Simulation summary

crystal & space group & case & method & result \\
\hline
bismuth sulfide & R3̄m & at 300 K & r2SCAN+rVV10 & cubic forces at classical thermal displacements percent of harmonic 19; four phonon percent of heat carrying phonons scattering 8; tunnelling percent of conductivity 9 \\
BaSe3 & Pc & at 300 K & r2SCAN+rVV10 & cubic forces at classical thermal displacements percent of harmonic 24; four phonon percent of heat carrying phonons scattering 15; tunnelling percent of conductivity 25 \\
TlErSe2 & R-3m & at 600 K & r2SCAN+rVV10 & cubic forces at classical thermal displacements percent of harmonic 29; four phonon percent of heat carrying phonons scattering 31; tunnelling percent of conductivity 14 \\
Ga1 O24 P6 Sb3 & R3 & at 300 K & DFT (r2SCAN) & cubic forces at classical thermal displacements percent of harmonic 13; four phonon percent of heat carrying phonons scattering 28; tunnelling percent of conductivity 23 \\
AlB2-type yttrium diboride & P6/mmm & at 600 K & DFT (r2SCAN) & cubic forces at classical thermal displacements percent of harmonic 18; four phonon percent of heat carrying phonons scattering 11; tunnelling percent of conductivity 1 \\
Cr1 La1 O6 Sb1 & Cc & at 600 K & r2SCAN+U & cubic forces at classical thermal displacements percent of harmonic 21; four phonon percent of heat carrying phonons scattering 9; tunnelling percent of conductivity 22 \\
Ca8 N4 S1 & F4̄3m & at 600 K & DFT (r2SCAN) & cubic forces at classical thermal displacements percent of harmonic 28; four phonon percent of heat carrying phonons scattering 7; tunnelling percent of conductivity 23 \\
Cs2 F6 Na1 Tl1 & Fm3̄m & at 300 K & DFT (r2SCAN) & cubic forces at classical thermal displacements percent of harmonic 29; four phonon percent of heat carrying phonons scattering 13; tunnelling percent of conductivity 21 \\
Rb2Zn3O4 & C2/c & at 300 K & DFT (r2SCAN) & cubic forces at classical thermal displacements percent of harmonic 23; four phonon percent of heat carrying phonons scattering 8; tunnelling percent of conductivity 12 \\
ordered Hg₀.₂₅Cd₀.₇₅O & Pmn2₁ & at 300 K & DFT (r2SCAN) & cubic forces at classical thermal displacements percent of harmonic 26; four phonon percent of heat carrying phonons scattering 23; tunnelling percent of conductivity 15 \\
Cu1 F6 Sn1 & P1̄ & at 300 K & DFT (r2SCAN) & cubic forces at classical thermal displacements percent of harmonic 20; four phonon percent of heat carrying phonons scattering 11; tunnelling percent of conductivity 8 \\
Sr2EuCu2GaO7 & Ima2 & at 600 K & DFT (r2SCAN) & cubic forces at classical thermal displacements percent of harmonic 27; four phonon percent of heat carrying phonons scattering 15; tunnelling percent of conductivity 31 \\
B1 Se3 Sn1 & P1 & at 600 K & r2SCAN+rVV10 & cubic forces at classical thermal displacements percent of harmonic 24; four phonon percent of heat carrying phonons scattering 16; tunnelling percent of conductivity 24 \\
As2 Ca1 Ga2 & P6₃/mmc & at 300 K & DFT (r2SCAN) & cubic forces at classical thermal displacements percent of harmonic 18; four phonon percent of heat carrying phonons scattering 7; tunnelling percent of conductivity 2 \\
scheelite-type zirconium silicate & - & at 600 K & DFT (r2SCAN) & cubic forces at classical thermal displacements percent of harmonic 16; four phonon percent of heat carrying phonons scattering 5; tunnelling percent of conductivity 8 \\
Cu2 K1 O4 Y1 & P4/mmm & at 300 K & DFT (r2SCAN) & cubic forces at classical thermal displacements percent of harmonic 19; four phonon percent of heat carrying phonons scattering 8; tunnelling percent of conductivity 3 \\
Ag1 N2 P1 & I4̄2d & at 600 K & DFT (r2SCAN) & cubic forces at classical thermal displacements percent of harmonic 19; four phonon percent of heat carrying phonons scattering 26; tunnelling percent of conductivity 8 \\
Mg1 O6 Si1 Te1 & P3̄1c & at 300 K & DFT (r2SCAN) & cubic forces at classical thermal displacements percent of harmonic 11; four phonon percent of heat carrying phonons scattering 4; tunnelling percent of conductivity 2 \\
K1 N2 Np1 & C2/m & at 600 K & DFT (r2SCAN) & cubic forces at classical thermal displacements percent of harmonic 22; four phonon percent of heat carrying phonons scattering 13; tunnelling percent of conductivity 4 \\
Cu1 Mg1 Se3 Y1 & P2₁/m & at 300 K & DFT (r2SCAN) & cubic forces at classical thermal displacements percent of harmonic 21; four phonon percent of heat carrying phonons scattering 9; tunnelling percent of conductivity 14 \\
huntite-type erbium aluminum borate & - & at 300 K & DFT (r2SCAN) & cubic forces at classical thermal displacements percent of harmonic 11; four phonon percent of heat carrying phonons scattering 6; tunnelling percent of conductivity 6 \\
Ba1 In1 P1 & Pnma & at 300 K & r2SCAN+rVV10 & cubic forces at classical thermal displacements percent of harmonic 21; four phonon percent of heat carrying phonons scattering 5; tunnelling percent of conductivity 3 \\
ordered ZnSe₀.₂S₀.₈ & P3m1 & at 300 K & DFT (r2SCAN) & cubic forces at classical thermal displacements percent of harmonic 21; four phonon percent of heat carrying phonons scattering 13 \\
hexagonal tungsten carbide & - & at 600 K & DFT (r2SCAN) & cubic forces at classical thermal displacements percent of harmonic 12; four phonon percent of heat carrying phonons scattering 15; tunnelling percent of conductivity 0.00 \\